{"compound": "FeIr2", "space_group": "P-3m1", "system": "(11-20) surface, 6.7 Å film", "method": "MGGAC", "calculated bandgap [eV]": 0.00}
{"compound": "rock-salt CdS", "space_group": "Fm-3m", "system": "Ru substituting for Cd, 1 in 27", "method": "r²SCAN", "remark": "doubtful", "total spin magnetic moment of the cell [μB]": 0.496, "maximum site-projected spin moment [μB]": 0.342}
{"compound": "CaHgBr2", "space_group": "R-3m", "system": "(11-20) surface, 6.2 Å film", "method": "r²SCAN", "γ_surf [J m-2]": 0.23}
{"compound": "Ta2Al", "system": "(101) film, about 10 Å thick, with B for the outermost Al", "method": "GGA-PBEsol", "average DOS within approximately ±0.2 eV of the Fermi level [states/eV per atom]": 0.689}
{"compound": "Cu3Al", "space_group": "P63/mmc", "system": "(0001) surface, 8.4 Å film", "method": "GGA-PBEsol", "γ_surf [J m-2]": 1.56}
{"compound": "Fe7Co2PtNi4", "space_group": "P2/m", "system": "Cu substituting for Co, 1 in 4", "method": "r2SCAN+rVV10", "average DOS within approximately ±0.4 eV of the Fermi level [states/eV per atom]": 0.663, "spin polarisation near the Fermi level [%]": -60.30, "total spin magnetic moment of the cell [μB]": 52.13, "maximum site-projected spin moment [μB]": 3.070}
{"compound": "Nb4N5", "space_group": "I4/m", "system": "(110) surface, 19.3 Å film", "method": "r²SCAN", "work function Φ [eV]": 3.41}
{"compound": "LaPo", "space_group": "Fm-3m", "system": "neutral Po vacancy, 32-atom cell, Po-rich", "method": "r²SCAN", "E_form [eV]": 3.81}